compound, space group, functional, remark, ΔH_mix relative to Rb2MgMnF6 (P4/mmm) and Cs2MgMnF6 (P4/mmm) [meV per atom]
CsRbMgMnF6, Pmmm, PBEsol+SOC, doubtful: it includes the strain energy of another functional's geometry, 1.181